Calculated properties

formula & case & functional & remark & result \\
\hline
NH2/H-terminated Si(100)-(2×1) (one of each per dimer, all NH2 on the same side of the dimer row) & reaction Si-H* + HfCp(NMe2)3 → Si-Hf(C5H5)(NMe2)2* + HNMe2 (HfCp(NMe2)3 = (cyclopentadienyl)tris(dimethylamido)hafnium), cell footprint 1.18 nm², gas pressure set to 10 Pa & transition-state theory on ωB97M-V//r2SCAN+rVV10 & r2SCAN+rVV10 missed its lab check on sticking probabilities; a lower path may exist; with estimated vibrations & common logarithm of the forward reaction rate coefficient (per second, from the adsorbed state) at 250 °C 1.0 \\
amorphous Ta2O5 film surface with an areal OH density of 4.7/nm² & reaction O-H* + Ru(cymene)(chd) → O-Ru(chd)(cymene·H)* (Ru(cymene)(chd) = (1,3-cyclohexadiene)(p-cymene)ruthenium), cell footprint 1.27 nm², gas pressure set to 10 Pa & transition-state theory on HSE06-D3(BJ)//r2SCAN+rVV10 & r2SCAN+rVV10 missed its lab check on sticking probabilities; a lower path may exist; one patch of a glass that a learned potential made; the slab has a lower form; with estimated vibrations & common logarithm of the forward reaction rate coefficient (per second, from the adsorbed state) at 250 °C -4.0 \\
W (110), bare & reaction MoCl5 → MoCl4* + Cl* at a full inhibitor layer of (dimethylamino)dimethyl(3,3,3-trifluoropropyl)silane (bound by SiMe2(C2H4CF3)(NMe2) → SiC6H13NF3* + CH3*; 1.3 per nm²), less one molecule per cell,, cell footprint 1.48 nm², gas pressure set to 10 Pa & transition-state theory on optB88-vdW//r2SCAN+rVV10 & not checked against measurements; a higher saddle may lie on the way; an unconfirmed saddle; with estimated vibrations & common logarithm of the forward reaction rate coefficient (per second, from the adsorbed state) at 400 °C 12.0 \\
Cu (111), bare & reaction Ta(NtBu)(NMe2)3 → C10H26N4Ta* + H* (by C-H scission; Ta(NtBu)(NMe2)3 = (tert-butylimido)tris(dimethylamido)tantalum) at a full inhibitor layer of butanethiol (bound by BuSH → C4H9S* + ½ H2; 6.1 per nm²), cell footprint 1.48 nm², gas pressure set to 10 Pa & transition-state theory on optB88-vdW//r2SCAN+rVV10 & not checked against measurements; a surface atom is drawn up, over an unknown barrier; from a constrained structure, not a true saddle; with estimated vibrations & common logarithm of the forward reaction rate coefficient (per second, from the adsorbed state) at 250 °C -23.6 \\
bare TiN(100) & reaction Ru(EtCp)(NC4H4) → Ru(EtCp)* + NC4H4* (Ru(EtCp)(NC4H4) = (ethylcyclopentadienyl)(pyrrolyl)ruthenium) at a full inhibitor layer of acetic acid (bound by AcOH → C2H3O2* + ½ H2; 5.6 per nm²), 1.78 nm² cell, gas at 10 Pa & transition-state theory on optB88-vdW//r2SCAN+rVV10 & not checked against measurements; a surface atom is drawn up, over an unknown barrier; from a constrained structure, not a true saddle; its electronic state is in doubt; the inhibitors move aside, over an unknown barrier; with estimated vibrations & common logarithm of the forward reaction rate coefficient (per second, from the adsorbed state) at 250 °C -43.0 \\
amorphous HfO2 film surface with an areal OH density of 6.7/nm² & reaction [C6H6N]* + GaMe3 → Me* + [C6H6N]GaMe2 (GaMe3 = trimethylgallium) at a full inhibitor layer of aniline (bound by aniline + OH* → C6H6N* + H2O; 4.2 per nm²), less one molecule per cell,, cell footprint 1.19 nm², gas pressure set to 10 Pa & transition-state theory on ωB97M-V//r2SCAN+rVV10 & not checked against measurements; from a constrained structure, not a true saddle; one patch of a glass that a learned potential made; the products lie above the transition state; with estimated vibrations & common logarithm of the forward reaction rate coefficient (per second, from the adsorbed state) at 250 °C -1.1 \\
amorphous SiO2 with 4.1 OH per nm² & reaction Ru(tmm)(CO)3 → Ru(tmm)(CO)2* + CO (Ru(tmm)(CO)3 = tricarbonyl(trimethylenemethane)ruthenium) at a full inhibitor layer of (dimethylamino)dimethyl(3,3,3-trifluoropropyl)silane (bound by SiMe2(C2H4CF3)(NMe2) + H* → SiC5H10F3* + C2H7N; 2.1 per nm²), less one molecule per cell,, 1.45 nm² cell, gas at 10 Pa & transition-state theory on HSE06-D3(BJ)//r2SCAN+rVV10 & not checked against measurements; one patch of a glass that a learned potential made; the slab has a lower form; with estimated vibrations & common logarithm of the forward reaction rate coefficient (per second, from the adsorbed state) at 250 °C -5.8 \\
TiC (100), bare & reaction Ru(EtCp)2 → Ru(EtCp)* + EtCp* (Ru(EtCp)2 = bis(ethylcyclopentadienyl)ruthenium), cell footprint 1.21 nm², gas pressure set to 10 Pa & transition-state theory on optB88-vdW//r2SCAN+rVV10 & r2SCAN+rVV10 missed its lab check on sticking probabilities; a structure isn't fully relaxed; crowded by its periodic images; with estimated vibrations & common logarithm of the forward reaction rate coefficient (per second, from the adsorbed state) at 250 °C -6.3 \\
bare Ru(0001) & reaction Ru(tmm)(CO)3 → Ru(tmm)(CO)2* + CO* (Ru(tmm)(CO)3 = tricarbonyl(trimethylenemethane)ruthenium) at a full inhibitor layer of imidazole (bound by imidazole → C3H3N2* + ½ H2; 4.4 per nm²), less one molecule per cell,, 1.57 nm² cell, gas at 10 Pa & transition-state theory on rev-vdW-DF2//r2SCAN+rVV10 & not checked against measurements; from a constrained structure, not a true saddle; the inhibitors move aside, over an unknown barrier; the top may be a constrained point on the way into the layer; with estimated vibrations & common logarithm of the forward reaction rate coefficient (per second, from the adsorbed state) at 250 °C 1.6 \\
amorphous TiO2 with an OH density of 4.1 per nm², holding the product of O-H* + MoO2Br2 → O-MoO2Br* + HBr & reaction MoO2Br* + H2 → MoHOBr(OH)*, cell footprint 1.46 nm², gas pressure set to 10 Pa & transition-state theory on rev-vdW-DF2//r2SCAN+rVV10 & not checked against measurements; one patch of a glass that a learned potential made; the precursor's own reaction is doubtful; with estimated vibrations & common logarithm of the forward reaction rate coefficient (per second, from the adsorbed state) at 250 °C -5.3 \\
Cu2O(100) with 5.6 bridging OH per nm² (a model of copper's native oxide), carrying the product of Ru(C6H6)(chd) → C12H13Ru* + H* (by C-H scission, and then H2O leaves to the gas, taking the surface's OH with it) & reaction Ru(chd)(C6H5)* + H2 → RuH(C6H5)(chd·H)*, cell footprint 1.43 nm², gas pressure set to 10 Pa & transition-state theory on HSE06-D3(BJ)//r2SCAN+rVV10 & not checked against measurements; a barrierless path may exist; a lower path may exist; the precursor's own reaction is doubtful; with estimated vibrations & common logarithm of the forward reaction rate coefficient (per second, from the adsorbed state) at 250 °C -5.1 \\
Si0.5Ge0.5(100) with OH on each dimer's Si and H on its Ge, on alternate sides of the row & reaction HfCl4 → HfCl3* + Cl* (opening one of the surface's Si-Si bonds), cell footprint 1.22 nm², gas pressure set to 10 Pa & transition-state theory on rev-vdW-DF2//r2SCAN+rVV10 & this method missed its lab check on sticking probabilities; a lower path may exist; one random arrangement of the alloy; with estimated vibrations & common logarithm of the forward reaction rate coefficient (per second, from the adsorbed state) at 250 °C -11.1 \\